Computed values

clean C54-TiSi2(001), surface Ti atom (bonded to 8 Si, and to N of the adsorbate; 0.2 Å above the adsorbate-free surface's top heavy atom; one of 2 alike) beside intact adsorbed HfCp(NMe2)3, adsorbed at a surface density of 0.64 × 10¹⁴ per cm² by r²SCAN on r²SCAN+rVV10 geometries (remark: the thin slab distorts; the surface is metastable, as it has a lower form; partly dissociated, with a bond stretched by over 18%) → Bader charge of Ti (ground state) 1.39 e, Bader charge of Ti (with the core hole, counting its charge) 0.98 e
anatase TiO2 (space group I41/amd), Mg on Ti's site next to a vacancy of O, charge 0, atom: Ti with 5 O at 1.77 to 2.01 Å, 2.2 Å from the defect by r2SCAN → Bader charge of Ti (ground state) 2.24 e, change in the Bader charge of Ti (from the perfect crystal) -0.09 e
pristine TiN (100) facet, surface Ti atom (bonded to 5 N, and to C of the adsorbate; level with the adsorbate-free surface's top heavy atom) beside intact adsorbed 1,3-dimethylimidazol-2-ylidene, adsorbed at a surface density of 0.86 × 10¹⁴ per cm² by r²SCAN on r²SCAN+rVV10 geometries (remark: the hole is probably overscreened in this small cell) → Bader charge of Ti (with the core hole, counting its charge) 1.48 e
TiN(001)/m-HfO2(010)/TiN(001) (+3.7 O/nm²), Ti atom (bonded to 5 N at 2.00 to 2.12 Å and 1 O at 2.18 Å; bonded to the added O; 2.1 Å into the electrode from the electrode's outer plane) at O on N's site (4.2 Å into the electrode from the electrode's outer plane) in a stack by r2SCAN (remark: one small model of the interface) → Bader charge of Ti (ground state) 1.88 e